Calculated properties

According to DFT (LDA), ZnTe (F-43m) (+2.4% biaxial strain in the (001) plane) has a hole mass (harmonic mean over directions) of 0.172 m_e, an energy relative to the unstrained cell of 6.638 meV/atom and a mean in-plane stress, positive in tension of 1.630 GPa. As measured, unstrained ZnTe (zincblende, F-43m) has a hole mass of 0.65 m_e.